- rutile (titania), palladium substitutional on titanium, charge +1, spin 1/2, about C1 symmetry, nucleus: Ti with 6 O at 1.89 to 2.04 Å, 4.57 Å from the atom with the most spin: PBEsol on HSE06 geometries (remark: not checked against measurements; a lower, rearranged state exists) ⁴⁷Ti quadrupolar coupling constant -14.3 MHz